C2H6MnO6 (P21/c, No. 14) | r2SCAN+U+rVV10 shifted to the HSE06 gap | onset of direct absorption at 1 per μm 5.12 eV | calculated onset above band gap 0.06 eV | onset of direct absorption at 10 per μm 6.86 eV | direct absorption at 589 nm 0.00 per μm | efficiency of an ideal solar cell 0.5 μm thick by direct absorption 0.0 %
Na2Cu(CO3)2·3H2O (P21/c, No. 14) | r2SCAN+rVV10 shifted to the HSE06 gap | onset of direct absorption at 1 per μm 4.27 eV | calculated onset above band gap 0.32 eV | onset of direct absorption at 10 per μm 4.57 eV | direct absorption at 589 nm 0.00 per μm | efficiency of an ideal solar cell 0.5 μm thick by direct absorption 0.0 %
Cs2LiNiF6 (cesium lithium nickel fluoride) (C2/m, No. 12) | r2SCAN+U shifted to the HSE06 gap | onset of direct absorption at 1 per μm 4.42 eV | calculated onset above band gap 1.40 eV | onset of direct absorption at 10 per μm 4.99 eV | direct absorption at 589 nm 0.00 per μm | efficiency of an ideal solar cell 0.5 μm thick by direct absorption 0.4 %
ethylene glycol (C2H6O2) | r2SCAN+rVV10 shifted to the HSE06 gap | onset of direct absorption at 1 per μm 7.86 eV | calculated onset above band gap 0.43 eV | onset of direct absorption at 10 per μm 8.36 eV | direct absorption at 589 nm 0.00 per μm | efficiency of an ideal solar cell 0.5 μm thick by direct absorption 0.0 %